Q: What does r²SCAN give for an extra O atom in amorphous TaC (mean over cells) (remark: not checked against measurements; the glass itself settled at a site, which makes this unsure; a most stable site has a host atom moved to another place, and a lower one may have been missed; a learned potential made the glass)?
A: The zero-point correction to the solution energy at the most stable site (from triplet O2 gas) is 0.04 eV and the zero-point correction to the activation energy of diffusion is -0.01 eV.

Task: estimate the r²SCAN result for an added fluorine atom in amorphous Ta₃₆Si₁₄N₅₀ (ensemble average over cells) (remark: not checked against measurements; a cell of the glass isn't fully settled; a learned potential made the glass).
Answer: zero-point correction to the solution energy at the most stable site (from F2 gas) 0.04 eV, zero-point correction to the activation energy of permeation (from F2 gas) 0.02 eV and zero-point correction to the activation energy of diffusion -0.02 eV

Q: What does r²SCAN give for an extra O atom in amorphous Ru72B28 (mean over cells) (remark: not checked against measurements; a learned potential made the glass)?
A: The zero-point correction to the solution energy at the most stable site (from triplet O2 gas) is 0.05 eV.